DFT results

formula  space group  case  theory  remark  result
CoSn2  I4/mcm  -  DFT-r2SCAN  -  net magnetization 0.0 μ_B/atom
Rb4MnBr6  R-3c  -  DFT-HSE06  -  ε∞ 2.76; index of refraction 1.66; birefringence 0.002; sub-bandgap reflectance 0.062; electronic part of the polarisability (αel) 34.0 Å³ per formula unit
PtSnS4  C2/m  at 600 K  r2SCAN+rVV10  -  median mean free path of heat-carrying phonons 58 nm; thermal-conductivity-weighted median phonon group velocity 3.1 km/s; κ-weighted median phonon relaxation time 15 ps
GdO6RhSr3  No. 167  at 300 K  DFT-r2SCAN  -  phonon frequency at 50% of cumulative κ_lat (grain size 100 nm) 78 cm^-1; phonon frequency at 90% of cumulative κ_lat (grain size 100 nm) 199 cm^-1
MnGeSe4  P2/m  -  r2SCAN+rVV10  -  rms displacement of Mn along the a axis at 298 K 0.079 Å; r.m.s. amplitude of vibration of manganese parallel to the b axis at 298 K 0.084 Å; u_rms of Mn along c at 298 K 0.119 Å; rms displacement of Ge along the a axis at 298 K 0.090 Å; r.m.s. amplitude of vibration of germanium parallel to the b axis at 298 K 0.089 Å; u_rms of Ge along c at 298 K 0.133 Å
SmVO4  I41/amd  at 600 K  DFT-r2SCAN  -  lattice thermal conductivity (κl) along [100] 4.0 W/(m K); κL along b 4.0 W/(m K); phonon thermal conductivity parallel to c 5.2 W/(m K)
AgAsS  No. 62  -  r2SCAN + SOC  The undoped crystal's own electrons and holes change the coefficient by 10 μV/K or more up to 10¹⁸ per cm³ at 300 K, up to 10¹⁹ at 600 K and up to 10²⁰ at 900 K, and the second set's often at heavier doping and lower temperature too. Those values, of which some even have their sign reversed, hang on the gap, and on giving electrons and holes the same relaxation time. r2SCAN usually makes a gap too narrow. HSE06 gives these bands a gap of 0.60 eV  σ/τ at zero doping and T = 300 K 0.24 ×10¹⁸ per Ω m s; σ/τ at zero doping and T = 600 K 1.7 ×10¹⁸ per Ω m s; σ/τ at zero doping and T = 900 K 4.4 ×10¹⁸ per Ω m s
Sr3Fe2O4Cl2  I4/mmm  -  r2SCAN+U  -  one-dimensional rms displacement of Sr atoms at 298 K 0.085 Å; one-dimensional rms displacement of Fe atoms at 298 K 0.074 Å; one-dimensional rms displacement of O atoms at 298 K 0.092 Å; one-dimensional rms displacement of Cl atoms at 298 K 0.108 Å